Calculated properties

## monoclinic La2Ba9S12 [C2/m]
r2SCAN+rVV10 shifted to the HSE06 gap results
refractive index nb at 589 nm: 2.24
refractive index along the a axis at 589 nm: 2.24
refractive index n for 589 nm light polarised normal to (001): 2.25

## CsCeTa2O7 [P4/mmm]
r2SCAN+U shifted to the HSE06 gap results
refractive index at 589 nm (E ⊥ c): 1.96
refractive index n in the crystallographic c direction at λ = 589 nm: 2.01

## beta-AlK3F6 [I4/m]
r2SCAN shifted to the HSE06 gap results
refractive index at 589 nm (E ⊥ c): 1.39
refractive index n in the crystallographic c direction at λ = 589 nm: 1.40
observed: AlK3F6 (I41/a): refractive index = 1.377 (at 589 nm)

## olivine-type Mn2SiS4
r2SCAN shifted to the HSE06 gap results
refractive index along the a axis at 589 nm: 2.50
refractive index nb at 589 nm: 2.50
refractive index n in the crystallographic c direction at λ = 589 nm: 2.58

## GdMnSbO6 [P312]
r2SCAN+U shifted to the HSE06 gap results
refractive index at 589 nm (E ⊥ c): 2.17
refractive index n in the crystallographic c direction at λ = 589 nm: 2.07

## monoclinic PuMn3Na2S6 [C2/m]
r2SCAN shifted to the HSE06 gap results
refractive index at 589 nm for light polarized at 20° to b: 2.09
principal index of refraction at λ = 589 nm with vibration direction 57° from c: 2.58
principal index of refraction at λ = 589 nm with vibration direction 34° from c: 2.98

## trigonal ZrYSbO6 [P-31c]
r2SCAN shifted to the HSE06 gap results
refractive index at 589 nm (E ⊥ c): 1.99
refractive index n in the crystallographic c direction at λ = 589 nm: 1.88

## triclinic Mn5VP6O24 [P1]
r2SCAN+U shifted to the HSE06 gap results
refractive index at 589 nm for light polarized at 8° to b: 2.05
refractive index at 589 nm for light polarized at 16° to a: 2.16
principal index of refraction at λ = 589 nm with vibration direction 55° from c: 2.29

## triclinic C11H7NO2 [P-1]
r2SCAN+rVV10 shifted to the HSE06 gap results
refractive index at 589 nm for light polarized at 18° to a: 1.70
refractive index at 589 nm for light polarized at 31° to b: 1.92
principal index of refraction at λ = 589 nm with vibration direction 44° from c: 2.14

## rhombohedral PdMnSr2O6 [R-3]
r2SCAN+U shifted to the HSE06 gap results
refractive index at 589 nm (E ⊥ c): 3.10
refractive index n in the crystallographic c direction at λ = 589 nm: 3.20

## triclinic C7H5N3O6 [P-1]
r2SCAN+rVV10 shifted to the HSE06 gap results
refractive index at 589 nm for light polarized at 20° to b: 1.68
refractive index at 589 nm for light polarized at 23° to a: 1.97
principal index of refraction at λ = 589 nm with vibration direction 51° from c: 2.05

## trigonal AgTlTeF6 [P3]
r2SCAN shifted to the HSE06 gap results
refractive index at 589 nm (E ⊥ c): 1.77
refractive index n in the crystallographic c direction at λ = 589 nm: 1.69